Calculated properties

[DFT (LDA)] tetragonal Rb₂SeBr₄ (space group #139), sulfur-on-bromine substitution, 1 in every 16 substituted (remark: doubtful: it includes the strain energy of another functional's geometry): substitution energy = 1.68 eV
[DFT-PBEsol] RhPt3 (space group I4/mmm), Au substituting for Rh, 1 in 8: substitution energy = 0.46 eV
[hybrid DFT (HSE06)] corundum-type V2O3 (space group R-3c), S substituting for O, 1 in 24 (remark: doubtful: it includes the strain energy of another functional's geometry): substitution energy = 4.88 eV
[DFT (r2SCAN)] tetragonal FeAl₅ (space group #140), mercury-on-aluminum substitution (2-fold site), 1 in every 40 substituted: substitution energy = 1.18 eV
[MACE-MPA-0 (machine-learned potential)] B2 IrAl, magnesium-on-aluminum substitution, 1 in every 16 substituted: substitution energy = 0.62 eV
[r²SCAN+rVV10] kesterite-type Cu₂ZnGeTe₄, phosphorus-on-copper substitution (site 2 of 2), 1 in every 8 substituted (remark: doubtful: it includes the strain energy of another functional's geometry): substitution energy = 2.81 eV
[optPBE-vdW] hexagonal Ti₅P₃ (space group #193), tantalum-on-titanium substitution (5-fold site), 1 in every 20 substituted (remark: doubtful: it includes the strain energy of another functional's geometry): substitution energy = 0.81 eV
[hybrid DFT (HSE06)] rhombohedral ordered In₀.₅Al₀.₅P₀.₅Sb₀.₅ (space group #160), magnesium-on-indium substitution (next to 4 Sb), 1 in every 8 substituted (remark: doubtful: it includes the strain energy of another functional's geometry): substitution energy = -0.42 eV
[PET-MAD-S 1.6 (machine-learned potential)] tetragonal Ba₄Mg₃Ag (space group #123), gold-on-magnesium substitution (14-fold site), 1 in every 12 substituted: substitution energy = -1.32 eV
[MACE-MPA-0 (machine-learned potential)] hexagonal ordered Sc₂CS₀.₅Se₀.₅ (space group #187), silicon-on-carbon substitution, 1 in every 8 substituted: substitution energy = 1.51 eV
[MACE-MPA-0 (machine-learned potential)] Hf2SnSe6, Pb substituting for Sn in a sheet, 1 in 4: substitution energy = 0.43 eV
[optB88-vdW] rhombohedral LaYBiTe (space group #160), phosphorus-on-tellurium substitution, 1 in every 7 substituted (remark: doubtful: it includes the strain energy of another functional's geometry): substitution energy = -0.34 eV
[DFT (r2SCAN)] Chevrel-phase Mo₆BiSe₈, phosphorus-on-selenium substitution (4-fold site), 1 in every 16 substituted (remark: doubtful: the cells may differ in a second way, such as a distortion that only some of them made, so their differences needn't come from the stated change): substitution energy = 0.67 eV
[hybrid DFT (HSE06)] Hf2MnIr (space group P4/mmm), Ni substituting for Ir, 1 in 8 (remark: doubtful: it includes the strain energy of another functional's geometry): substitution energy = 1.56 eV
[DFT (r2SCAN)] cubic Ca₂Nb₂O₇ (space group #227), ruthenium-on-calcium substitution, 1 in every 8 substituted: substitution energy = 7.27 eV
[DFT (LDA)] monoclinic ordered ZnSe₀.₅Te₀.₅ (space group #8), sulfur-on-tellurium substitution (site 2 of 3), 1 in every 9 substituted (remark: doubtful: it includes the strain energy of another functional's geometry): substitution energy = -0.84 eV
[DFT (r2SCAN)] cubic AgBC₄N₄ (space group #215), gallium-on-nitrogen substitution, 1 in every 16 substituted: substitution energy = 3.76 eV
[MACE-MPA-0 (machine-learned potential)] cubic ZrNbW₄ (space group #216), iron-on-tungsten substitution, 1 in every 16 substituted: substitution energy = 0.16 eV
[DFT-PBEsol] tetragonal VRh₂Ga (space group #123), ruthenium-on-rhodium substitution, 1 in every 16 substituted: substitution energy = 0.55 eV
[DFT (r2SCAN)] stannite Cu₂ZnGeS₄ (space group #121), gallium-on-copper substitution, 1 in every 10 substituted: substitution energy = 1.63 eV
[DFT (LDA)] monoclinic KN₂O₂SF₅ (space group #11), phosphorus-on-sulfur substitution, 1 in every 4 substituted (remark: doubtful: it includes the strain energy of another functional's geometry): substitution energy = -3.84 eV
[PET-OMat-S (machine-learned potential)] Heusler TaCo₂Al, bismuth-on-tantalum substitution, 1 in every 8 substituted: substitution energy = 2.77 eV
[DFT (r2SCAN)] tetragonal ZrIr₂Ni (space group #123), silver-on-nickel substitution, 1 in every 8 substituted: substitution energy = 1.11 eV
[BLYP] weissbergite (TlSbS2) (space group P-1), Te substituting for S (site 4 of 4), 1 in 16 (remark: doubtful: it includes the strain energy of another functional's geometry): substitution energy = 0.55 eV
[hybrid DFT (HSE06)] m-LaNbO₄, calcium-on-lanthanum substitution, 1 in every 4 substituted (remark: doubtful: it includes the strain energy of another functional's geometry): substitution energy = 5.05 eV
[hybrid DFT (HSE06)] alpha-Zn₃P₂ (space group #137), ruthenium-on-zinc substitution (site 3 of 3), 1 in every 24 substituted (remark: doubtful: it includes the strain energy of another functional's geometry): substitution energy = 1.86 eV
[DFT (r2SCAN)] tetragonal Ti₂In₅ (space group #127), thallium-on-indium substitution (site 1 of 2), 1 in every 20 substituted: substitution energy = 0.54 eV
[hybrid DFT (HSE06)] monoclinic La₆AgGa (space group #12), platinum-on-silver substitution, 1 in every 4 substituted: substitution energy = -1.75 eV
[SCAN+rVV10] orthorhombic Ca₅Ga₂Al (space group #69), indium-on-gallium substitution, 1 in every 8 substituted (remark: doubtful: it includes the strain energy of another functional's geometry): substitution energy = -0.04 eV
[DFT-PBEsol] monoclinic ordered In₀.₅Ga₀.₅P₀.₇₅As₀.₂₅ (space group #6), lead-on-indium substitution (site 1 of 4), 1 in every 8 substituted: substitution energy = 1.46 eV
[DFT (r2SCAN)] orthorhombic La₄SbSe₃ (space group #47), chlorine-on-selenium substitution (site 2 of 2), 1 in every 12 substituted: substitution energy = 0.92 eV
[r²SCAN+D4] orthorhombic Al₄CO₄ (space group #36), bromine-on-carbon substitution, 1 in every 6 substituted: substitution energy = 5.21 eV